Computed values

| Formula | Symmetry | Case | Functional | Remark | Result |
|---|---|---|---|---|---|
| an adlayer of EtCp on Ni/Si-terminated NiSi(111) | - | 1.16 nm² cell | RPBE//rev-vdW-DF2 | not checked against measurements; a forced packing, past saturation | mean energy of formation per adsorbate from CH$_{4}$(g) and H$_{2}$(g) at 5.2 per nm² 9.23 eV |
| bixbyite In$_{2}$O$_{3}$ | Ia-3 | O monovacancy, M$_{tot}$ = 0 μ_B at q = +2, M$_{tot}$ = 1 μ_B at q = +1 | DFT-HSE06 | such energies were too low in their lab check | vertical optical transition energy for electron ionization at q = +1 0.59 eV |